Simulation summary

Compound, Space group, System, Method, E_strain [meV atom⁻¹], Mean in-plane stress σ_∥ (positive = tensile) [GPa]
ordered ZnS0.5Se0.5, "P3m1, No. 156", biaxially strained by -2.4% in the (0001) plane, SevenNet-0 (machine-learned potential), 9.761, -3.036